DFT results

formula & case & functional & remark & result \\
\hline
interstitial fluorine near the interface between amorphous Al$_{2}$O$_{3}$ and the underlying amorphous InGaZn$_{4}$O$_{7}$ & d = 5.3 Å from interface 1 into a-Al$_{2}$O$_{3}$, bonding: 2 Al (q = +1), 1 Al (q = -1) & HSE06 hybrid DFT & one site in one model; the glass itself may hold the carrier; includes a wider rearrangement of the stack; involves a charge at which the stack's own anions bond to each other; its depth differs with its charge; this method missed its lab check & E(+1/-1) − E$_{V}$, with E$_{V}$ of amorphous InGaZn$_{4}$O$_{7}$ 0.97 eV; conduction band minimum of amorphous InGaZn$_{4}$O$_{7}$ minus the (+1/-1) charge transition level 1.51 eV; E(+1/-1) − E$_{V}$, with E$_{V}$ of amorphous Al$_{2}$O$_{3}$ 1.12 eV; conduction band minimum of amorphous Al$_{2}$O$_{3}$ minus the (+1/-1) charge transition level 4.32 eV \\
gallium on the hafnium site near the interface of a-HfO$_{2}$ on a-InGaZn$_{4}$O$_{7}$ & 6-coordinated site (all O) in amorphous HfO$_{2}$, 6.0 Å away from interface 2 & r2SCAN meta-GGA & one site in one model; one charge is only metastable; the glass itself may hold the carrier; involves a charge at which the stack's own anions bond to each other; the same calculation in HSE06 missed its lab check & E(+2/+1) − E$_{V}$, with E$_{V}$ of amorphous InGaZn$_{4}$O$_{7}$ -0.83 eV \\